DFT results

Within GGA-PBEsol, an isolated sheet of MoVS4 (uniaxial strain of +1% in the sheet plane, transverse to the shortest primitive vector) is found to have a WF of 6.00 eV.